First-principles data

compound & symmetry & system & theory & remark & result \\
\hline
MoS$_2$ & - & lattice Mo atom given an initial recoil energy, 2H polytype (6 S neighbours), 150-atom box at 0 K on the r2SCAN+rVV10 lattice, knock-on velocity parallel to [-0.32 1 -0.68 -0.47], 16° from head-on at a bonded neighbour, clearing the S atom 2.3 Å ahead by 0.7 Å, single 22.6 eV knock-on run & r²SCAN molecular dynamics & - & displacement of the primary knock-on atom from its lattice site at 766.52 fs 0.84 Å; displacement of the primary knock-on atom from its lattice site at 1146.71 fs 0.16 Å \\
SiH$_2$Cl on nickel-terminated δ-Ni$_2$Si(100) (axes b < a < c) with a pre-existing CO coverage of 5.7 per nm² & - & periodic surface cell of 1.05 square nanometres & optB88-vdW//rev-vdW-DF2 & the same calculation in rev-vdW-DF2 missed its lab check on clean surfaces; the layer rearranges into a higher form than its reference, and a lower one may exist & ΔE$_f$ (vs. SiH$_4$(g), HCl(g), H$_2$(g)) -1.97 eV; adsorption energy penalty vs. the clean surface (positive = weaker binding) 0.54 eV \\
IrSi & Pnma & Os diffusion by exchange with a vacancy, Ir-substitutional, in a pair with V_Ir, axes chosen so that c > a > b & DFT (r2SCAN) & not checked against measurements & vacancy–solute binding energy, positive for attraction 0.08 eV \\
the aqueous cleavage of the Si-O bond of Si(OH)3-OAl(OH)2(H2O) (a cluster model of a silicate of Al) by acid hydrolysis with H3O⁺ & - & 3 further explicit waters, etchant at 1 mol/L, associative path & r²SCAN-D4/SMD//B3LYP-D4 & this method missed its lab check; the metal has fewer neighbors than in many solids, so may react far more easily than its film; the metal may hold too few waters; forms with a further bridge, which can be much lower, were left out & largest free energy barrier at 25 °C measured from the reactants or any preceding minimum 65.2 kJ/mol; lg(k/s⁻¹) per bond from Eyring theory at 25 °C and c(etchant) = 1 mol/L 1.4 \\
intermediate state in Zn-Te bond cleavage by HCl(aq) in ZnTe modeled as the cluster Zn(OH)(H$_2$O)$_2$-TeH & - & 3 further explicit waters, etchant at 1 mol/L, its parts already together, a path on which the metal first binds the new group; at this point: with the bond whole and a new group other than water on the metal & B3LYP-D4/C-PCM & - & Zn–Te distance to the leaving group 2.597 Å; Zn-Cl bond length (entering group) 2.300 Å; angle θ between the newly formed bond and the bond to the leaving group (LG) 127 degrees \\
a-InGaO (In:Ga = 1:5) & - & O atom (bonded to 3 Ga at 1.87 to 2.00 Å), undefected host, quenched structure no. 7 & LAK on r²SCAN geometries & such values missed their lab check; a learned potential made the glass & ¹⁷O quadrupole coupling C_Q (eQV_zz/h) 3.12 MHz \\
non-crystalline In–Ga–Zn oxide with [In]:[Ga]:[Zn] = 1:4:1 & - & Ga atom (bonded to 4 O at 1.81 to 1.87 Å) (the 2nd highest in coupling of 3 such), undefected host, quenched structure no. 6 & LAK on r²SCAN geometries & such values missed their lab check; a learned potential made the glass; the sign means little, as η is near 1 & ⁷¹Ga quadrupolar coupling constant C_Q -11.2 MHz \\
Si vacancy near the interface of pseudomorphic Si$_{0.5}$Ge$_{0.5}$ on Si(001) & - & 7.5 Å into the Si from interface 1, at a site bonded to 4 Si & hybrid DFT (HSE06) & one site in one model & net spin moment, q = +1 1 μ_B; smallest Si-Si interatomic distance across the vacant site (charge state +1) 3.12 Å; largest Hirshfeld-projected spin on any one atom, an Si atom, charge state +1 0.43 μ_B \\
non-crystalline In–Ga–Zn oxide with [In]:[Ga]:[Zn] = 5:1:6 & - & O atom (bonded to 1 In and 3 Zn; to 1 In and 2 Zn without the defect; 3.15 Å from the defect) at an O vacancy holding one H (charge -1; as H on metal; the missing O was bonded to 2 In and 2 Zn; nearest metals Zn at 1.8 Å, In at 1.9 Å, In at 1.9 Å, Zn at 2.5 Å and Zn at 3.1 Å) & HSE06 on r²SCAN geometries & such values missed their lab check; a learned potential made the glass; the structure isn't a minimum in HSE06; metals trap two of the electrons, and in HSE06 such forms are almost never as stable as charge +1 & ¹⁷O quadrupole coupling C_Q (eQV_zz/h) 4.55 MHz \\
h-BN & P6$_3$/mmc & O$_\text{N}$-N$_\text{B}$ complex, at the measured lattice, charge 0, spin 1/2, about Cs symmetry, nucleus: B with 3 N at 1.46 to 1.48 Å, 2.49 Å from the atom with the most spin, mean of 2 alike & hybrid DFT (HSE06) & in a test radical the isotropic part was over 25% off the all-electron value & smallest-magnitude ¹¹B A-tensor principal component 7.40 MHz; intermediate-magnitude principal value of the ¹¹B hyperfine tensor 9.93 MHz; largest-magnitude principal value of the ¹¹B hyperfine tensor 16.8 MHz; core-polarization correction to the ¹¹B Fermi-contact hyperfine coupling -3.32 MHz \\
a-GaZnO (Ga:Zn = 1:2) & - & O atom (bonded to 1 Ga and 3 Zn; 2.91 Å from the defect) at interstitial H (charge -1; as a hydroxyl; nearest metals Zn at 2.2 Å, Zn at 2.4 Å, Zn at 2.5 Å, Zn at 2.6 Å and Zn at 2.7 Å) & DFT (r2SCAN) & such values missed their lab check; a learned potential made the glass; metals trap two of the electrons, and in HSE06 such forms are almost never as stable as charge +1; includes a lasting rearrangement of the glass & ¹⁷O quadrupole coupling C_Q (eQV_zz/h) -2.67 MHz; quadrupole asymmetry parameter η 0.72 \\
phosphorus vacancy near the interface of HfO$_2$ with the In-terminated (001) surface of InP & - & 8.0 Å into the InP from interface 1, the upper cation-terminated (001) face of InP against HfO2, at a site bonded to 4 In, Fermi level at the VBM of InP, against black P & DFT (r2SCAN) & one site in one model; not converged with the cell's size; not checked against measurements & defect formation energy in charge state +3 2.15 eV; defect formation energy in charge state +2 2.28 eV; defect formation energy in charge state +1 2.01 eV \\
fluorinated α-Al2O3(0001), with 5.1 terminal F and 5.1 bridging F per nm² & - & etch step *AlF2 + *O + HF(g) + HF(g) → *AlF2-F + *O-H + HF(g) (HF splitting its H-F bond over AlF2 and O, with a second HF as the proton's relay), 1.37 nm² cell & RPBE//r²SCAN+rVV10 & not checked against measurements & energy of co-adsorption of both molecules prior to reaction (exothermic negative) -0.69 eV; ΔE$_{rxn}$ (separated reactants → separated products, best site found) -0.28 eV \\
non-crystalline In–Ga–Zn oxide with [In]:[Ga]:[Zn] = 2:1:3 & - & O atom (bonded to 4 Zn; 2.91 Å from the defect) at an O vacancy (charge 0; the missing O was bonded to 1 In, 1 Ga and 2 Zn; nearest metals Zn at 1.6 Å, Zn at 1.6 Å, In at 2.0 Å, Ga at 2.3 Å and Zn at 3.3 Å) & DFT (r2SCAN) & such values missed their lab check; a learned potential made the glass & ¹⁷O quadrupole coupling C_Q (eQV_zz/h) -2.20 MHz; quadrupole asymmetry parameter η 0.78 \\
the reaction Al(C2H5)3* → Al(C2H5)2* + C2H5* on Al-terminated RuAl(100) precovered with 2.5 (EtCp) per nm² & - & 1.61 nm² cell & harmonic transition-state theory on rev-vdW-DF2 & this method missed its lab check on clean surfaces' barriers; the barrier may be far too high, as the path may not begin at the reactant's lowest pose; the layer rearranges into a higher form than its reference, and a lower one may exist; the search may have missed a lower arrangement of the layer; any barrier to entering the layer is left out; no saddle, and the path may rise further; may be too fast, as any rise to the separated fragments isn't counted & log10 of the reactive sticking coefficient at 300 °C, neglecting site blocking by the layer -9.4 \\
bixbyite In$_2$O$_3$ & Ia$\bar{3}$ & Pd$_\text{In}$ defect, charge 0, spin 1/2, on the In site with 6 O at a mean 2.18 Å, about Ci symmetry, nucleus: In with 6 O at 2.14 to 2.24 Å, 3.35 Å from the atom with the most spin, mean of 2 alike, the higher in axial coupling's size of 2 such & DD-PBE0 on HSE06 geometries & - & net unpaired spin inside the atomic Voronoi polyhedron 0.000 electrons \\
H/Ru(0001) (1 ML, fcc hollow) & - & C atom (in a molecule with no bond to the surface; bonded to 2 H, C and Al; one of 3 alike) of intact adsorbed AlEt3, coverage = 0.99/nm2 & RPBE ΔSCF on r²SCAN+rVV10 geometries & its lab check passed, but had no case like this & BE(C 1s) relative to the Fermi edge with single-line experimental calibration 282.87 eV \\
a-InGaO (In:Ga = 1:2) & - & O atom (bonded to 2 In and 1 Ga; 3.54 Å from the defect) at interstitial H (charge +1; as a hydroxyl; nearest metals Ga at 2.3 Å, Ga at 2.7 Å, In at 2.7 Å, Ga at 2.8 Å and Ga at 2.9 Å) & DFT (r2SCAN) & such values missed their lab check; a learned potential made the glass; includes a lasting rearrangement of the glass & ¹⁷O quadrupole coupling C_Q (eQV_zz/h) 5.60 MHz; quadrupole asymmetry parameter η 0.49 \\
HCO(a) → CH(a) + O(a) on the Ir(100) facet & - & - & rev-vdW-DF2 & this method missed its lab check & reaction barrier measured from the adsorbed reactant 0.64 eV \\
an extra Mo atom in amorphous Sc2O3 & - & charge 0, mean over cells & r²SCAN+rVV10 on r²SCAN geometries & not checked against measurements; a learned potential made the glass; a lower path may be missing & barrier for 10 Å migration out of its deepest site 2.44 eV \\
reaction AlH3(N(CH3)3)* → AlH2(N(CH3)3)* + H* on Rh(111) precovered with 2.5 Me-amd per nm² & - & 1.57 nm² cell, Me-amd: N,N'-dimethylacetamidinate & r²SCAN+rVV10//rev-vdW-DF2 & the same calculation in rev-vdW-DF2 missed its lab check on clean surfaces' barriers; the slab's lower magnetic state isn't used & TS energy vs. gas-phase reactant -3.70 eV \\
clean (10$\bar{1}$0) surface of AlN & - & C atom (bonded to H and 2 C, and to N of the surface) of intact adsorbed Ru(EtCp)2, coverage = 0.59/nm2 & PBEsol ΔSCF on r²SCAN+rVV10 geometries & its lab check passed, but had no case like this; partly dissociated, with a bond stretched by over 18% & binding energy E$_b$ of the carbon 1s level with respect to the vacuum level of the surface without adsorbates (calibrated to one measured line) 290.79 eV \\
short-circuited W(110)/Hf$_{0.5}$Zr$_{0.5}$O$_2$(001)/W(110) capacitor with a polar Pca2_1 film & - & 8 cation planes thick, ordered alloy, bcc W strained to fit the film, abrupt single-domain model, polarization counted from cubic fluorite, with 1 O added for each outermost cation at its top interface, polarized toward the top interface & PBEsol on r²SCAN+rVV10 geometries & not checked against measurements & top-interface n-type SBH change from its stoichiometric value -0.54 eV \\
SiBr2CH3 adsorbed on Si-terminated ZrSi2(021) (axes c < a < b) & - & - & rev-vdW-DF2 & - & Bader charge on the adsorbate (net) -0.32 e; ΔΦ$_{ads}$ at an area of 0.92 nm² per adsorbate -0.36 eV; highest adsorbate normal-mode frequency (harmonic approximation) 3024 cm⁻¹ \\
Fd-3m diamond containing 1.4×10²¹ cm⁻³ of substitutional As (0.781% of all C sites) & - & periodic dopants in the neutral charge state, lattice vectors of the r2SCAN-relaxed undoped host, spin-orbit effects omitted & TASK on r²SCAN geometries & the same calculation in HSE06 missed its lab check & Fermi level with the valence band maximum set to zero 4.471 eV; optical effective mass of electrons m*$_{opt}$ 0.386 mₑ; Drude plasma frequency 2.23 eV \\
reaction of HF$_2$⁻ with Si(CH$_2$NH$_2$)(OH)$_2$-OSiH$_3$ in water that breaks the Si-O bond (cluster model of a low-k film or silane monolayer) & - & extra explicit waters: 3, etchant: 1 M, mechanism: associative & ωB97M-V/SMD//B3LYP-D4 & this method missed its lab check & decimal logarithm of the second-order Eyring rate coefficient per bond in dm³ mol⁻¹ s⁻¹ at 25 °C and infinite dilution 8.3 \\
the gas-phase ligand exchange Sc(N(CH3)2)3 + Zn(C2H5)2 → Sc(N(CH3)2)2(C2H5) + Zn(N(CH3)2)(C2H5) & - & - & ωB97M-V//ωB97X-D3(BJ) & not checked against measurements & 298 K reaction enthalpy 75.5 kJ/mol; Gibbs free energy of reaction at 100 °C and 1 bar 67.3 kJ/mol; Gibbs free energy of reaction at 200 °C and 1 bar 65.1 kJ/mol; Gibbs free energy of reaction at 300 °C and 1 bar 62.9 kJ/mol; Gibbs free energy of reaction at 400 °C and 1 bar 60.7 kJ/mol \\
zinc-blende GaP & F$\bar{4}$3m & Ge$_\text{i}$ defect, ground-state configuration along the migration path & DFT (r2SCAN) & a rival form or path lies close; not checked against measurements & lowest principal value of the force dipole tensor at defect charge q = 0 (positive when it dilates the crystal) 6.6 eV; intermediate eigenvalue of the elastic dipole tensor in charge state 0 (positive for lattice expansion) 13.1 eV; largest eigenvalue of the defect force-dipole tensor at charge 0 (positive when the defect expands the lattice) 24.1 eV \\
reaction HF* → F* + H* on Si-terminated PtSi(011) (axes b < a < c) precovered with 5.7 F per nm² & - & periodic surface cell of 1.58 square nanometres & harmonic transition-state theory on RPBE//rev-vdW-DF2 & the surface itself rearranges; the layer rearranges into a lower form than its reference; an adsorbed state may be short-lived; counts from the reactant's rearranged layer; the top may be too high, as its layer is in a higher form than the reactant's & log10 of the reverse rate coefficient in s⁻¹ per surface site at 300 °C, for unit coverages of the reacting species -0.6 \\
SiH$_2$I$_2$ adsorbed on the Si-terminated NbSi$_2$(10$\bar{1}$2) surface pre-covered by 6.5 Br nm⁻² & - & periodic surface cell of 1.53 square nanometres & rev-vdW-DF2 & the surface itself rearranges & length of the longest I-Si bond within the adsorbed species 2.46 Å; length of the longest Si-H bond within the adsorbed species 1.49 Å \\
a C dangling bond (backed by three Si, a C adatom on the hollow site) near the interface of SiO2 on the polar faces of 4H-SiC (model 3) & - & 0.5 Å into the amorphous SiO2 from interface 1, the Si face, (0001), of 4H-SiC against SiO2, total charge 0, reaction: C• + H2 → C-H + H & hybrid DFT (HSE06) & one path at one site in one model; the products have a lower arrangement; this method missed its lab check & backward barrier 0.44 eV \\
uncoated rutile-phase TiO$_2$(110) & - & ordered monolayer of the carboxylic acid C13H23F3O2 (R-COOH → RCOO* + H*, R = 12,12,12-trifluorododecyl, H* on a surface anion), 2-molecule cell, 3.49 molecules/nm² & optB88-vdW on rev-vdW-DF2 geometries & this kind of calculation missed its lab check; sensitive to the slab's thickness; such changes were mostly too negative & Φ$_{coated}$ − Φ$_{uncoated}$ (step in E$_{vac}$ at zero band bending) -0.62 eV \\